Computed values

Calculations on GeC in R-3m (-1% biaxial strain in the (0001) plane) with SCAN+rVV10 yield an elastic strain energy of 3.637 meV/atom and a mean in-plane stress σ∥ (positive = tensile) of -5.040 GPa. With PET-MAD-S 1.6 (machine-learned potential), we obtain for Sn3Se4 in Pbam (remark: doubtful: it relaxed to a cell whose proportions differ from the given one's by over 8%; without LO-TO splitting) a highest optical phonon frequency at Γ of 210 cm^-1.